Formula	Method	Remark	Bond cleavage energy at 0 K [eV]
the gas-phase dissociation GeF2Cl2 → GeF2Cl + Cl	B2GP-PLYP-D3(BJ)//ωB97X-D3(BJ)	not checked against measurements	3.90